Simulation summary

[r2SCAN+rVV10] isolated Cu adatom on Ta(110) whose top layer contains Pt at a fraction of 1/4 (remark: the added element's arrangement is assumed): shortest interatomic distance to Ta at the top of the lowest hopping barrier = 2.49 Å, saddle-point height over the outermost atom of the clean surface, lowest-energy hopping path = 2.01 Å, Bader charge at the transition state of the lowest-barrier hop = -0.36 e, unsigned Hirshfeld spin moment of the adatom in the transition state for the easiest hop = 0.00 μ_B